DFT results

compound	functional	remark	interfacial work of separation [J m-2]	min(W_sep, 2γ_metal) [J m-2]	contact angle [degrees]
film of Pt(001) on LaOBr(001)	r2SCAN+rVV10	this method failed a lab check: a work of adhesion's change between two substrates	0.60	0.60	140